DFT results

| Formula | Symmetry | Case | Theory | Remark | Result |
|---|---|---|---|---|---|
| GaZn<sub>2</sub>Au<sub>6</sub>Hf<sub>3</sub> | Immm, #71 | on the lattice of Hf3Rh6Zn2Ga | PBEsol | - | density of states within about 0.4 eV of the Fermi level 0.279 states/eV per atom |
| SnCuAg | Pmc2<sub>1</sub>, #26 | - | HSE06 | - | density of states within about 0.4 eV of the Fermi level 0.254 states/eV per atom |
| MnBi2O6 | P-31m | - | r2SCAN | not the ground state | density of states within about 0.4 eV of the Fermi level 0.319 states/eV per atom; spin polarisation near the Fermi level -2.07 %; highest zone-centre vibration of the computed cell 488.4 cm⁻¹; largest spin moment on one atom 2.763 μB |
| AuPdPtMg | Pmmm, #47 | - | r2SCAN | - | volume 15.8 Å³ per atom |
| Al<sub>5</sub>Pt<sub>4</sub>Ir | P4/m, #83 | - | HSE12s+SOC | - | computed band gap 0.00 eV |
| Zn<sub>5</sub>MgSe<sub>4</sub>Te<sub>2</sub> | P31m, #157 | - | PET-OMat-S+D3(BJ) (machine-learned potential) | - | shear modulus (Hill average) 21.84 GPa; Young's modulus (Hill average) 57.87 GPa; elastic constant C11 86.72 GPa; elastic constant C12 44.24 GPa; elastic constant C13 32.63 GPa; elastic constant C33 103.7 GPa |
| B7P2As3Sb2 | R3m | +3.6% biaxial strain in the (11-20) plane | HSE06 | - | computed smallest direct gap 1.680 eV; energy relative to the unstrained cell 38.26 meV/atom; mean in-plane stress, positive in tension 11.24 GPa |
| SnSi<sub>4</sub>Ge<sub>2</sub>C | Cm, #8 | -3% biaxial strain in the (001) plane | PBEsol | doubtful | energy relative to the unstrained cell 16.17 meV/atom |